Computed values

## amorphous In-Ga-Zn oxide (In:Ga:Zn = 5:1:6), O atom (bonded to 2 In and 1 Ga; 1.60 Å from the defect) at interstitial H (charge +1; as a hydroxyl; nearest metals Zn at 2.4 Å, Zn at 2.4 Å, In at 2.6 Å, Ga at 2.7 Å and In at 2.9 Å)
r2SCAN results
remark: not checked against measurements; a learned potential made the glass; without the cell's charged background, about 0.2 eV higher per unit of positive charge; with the core hole its sign may differ
initial-state contribution to the O 1s binding energy shift from the average over O atoms in the defect-free film: 0.72 eV
defect-induced initial-state shift in the O 1s binding energy of the same atom: 0.43 eV

## GaAlSb2 (P-4m2), Nb on Ga's site, an ordered alloy
r²SCAN+rVV10 with HSE06 band edges results
remark: a charge may not be stable
most positive stable charge: 1 e
minimum stable charge q_min: 0.00 e

## NH3 substituting for S in freestanding monolayer 2H-WS2
HSE06 results
remark: the same atoms are lower as another defect; not checked against measurements
formation energy when neutral (from N2 gas, H2 gas and α-S): 2.25 eV

## unmodified NiAl (110) surface, ordered monolayer of the thiol C12H26S (R-SH → RS* + ½ H2, R = dodecyl), surface density 3.46 molecules per nm², 2 in each cell
r²SCAN+rVV10 on rev-vdW-DF2 geometries results
remark: this kind of calculation missed its lab check; such changes were mostly too negative
ΔΦ: -1.17 eV

## rock-salt MgO with 4 Be for Mg in 16 formula units, one quasi-random cell, (001) film clamped to the lattice of VN, space group P1, pseudocubic axes a ≤ b
r²SCAN+rVV10 results
remark: not checked against measurements; the film keeps a shear from its dopants' order
lattice parameter a: 4.082 angstrom
lattice parameter b: 4.090 angstrom
c-axis length: 4.222 angstrom

## one additional B atom incorporated in an amorphous Al60Ti40 matrix, in one cell, at the most stable site, with nearby atoms Al 2.19, Al 2.22, Al 2.25, Al 2.32, Ti 2.35, Ti 2.41, Ti 2.44, Ti 2.64 Å away, without zero-point energy
RPBE on rescaled r²SCAN geometries results
remark: not checked against measurements; a learned potential made the glass
ΔE_sol per atom at the most stable site, referenced to α-B (rhombohedral): -0.83 eV

## single Co adatom on the Ru(0001) surface whose outermost layer is one-quarter Ti
PBEsol results
remark: the same calculation in r2SCAN+rVV10 missed its lab check on metal adatoms; the added element's arrangement is assumed
Ead, free-atom reference (negative for exothermic adsorption): -5.101 eV

## perovskite-type BaTiO3 in which lead replaces 6 of the barium atoms in 8 formula units, single SQS, zero stress, space group P4mm, pseudocubic axes a ≤ b ≤ c
r²SCAN+rVV10 results
remark: not checked against measurements; includes local shifts around the defects
average polar shift of Ti in the a direction: 0.000 angstrom
average b-axis polar displacement of titanium atoms: 0.000 angstrom
average Ti polar off-centering along c: 0.291 angstrom